Ba8SrAu4ZrO16 (P1) (element: Au) was studied in r2SCAN, with a core hole, where its mean Au 4f7/2 core-level binding energy from core-hole calculations equals 84.63 eV and its ΔEB of Au 4f7/2 (max − min over sites) equals 1.60 eV.